formula, symmetry, case, theory, remark, result
monoclinic SeTeZn2, "Cm, no. 8", "(0 1 0) slab, SeTeZn2 termination above SeTeZn2, from the bulk band edges", r2SCAN+rVV10, -, electron affinity χ 3.91 eV
monoclinic BiCa2F, "P21/c, no. 14", O substitutional on F, r2SCAN+rVV10 with HSE06 band edges, further charges may be stable, (0/-1) thermodynamic transition level above the valence band edge 0.22 eV; (0/-1) thermodynamic transition level below the conduction band edge 1.34 eV
monoclinic Ca2MnO8Ta2, "C2/c, no. 15", "(0 0 1) slab, a half-occupied layer of O termination above a half-occupied layer of O, a half-occupied layer of O and O", r2SCAN+U, -, mean of the two principal surface stresses (tension positive) 2.0 N/m
ErCuIn, P-62m, "(10-10) surface, ending in half a plane of ErCuIn over In", r2SCAN meta-GGA, -, workfunction 3.99 eV